First-principles data

formula, symmetry, theory, ratio of absorption cross-section to particle volume for a small sphere suspended in water at wavelengths of 400 to 700 nm [μm²/μm³], ratio of absorption cross-section to particle volume for a small sphere suspended in water at wavelengths of 700 to 1350 nm [μm²/μm³]
AuSr2Ge, P4/mmm, r2SCAN, 33, 5.2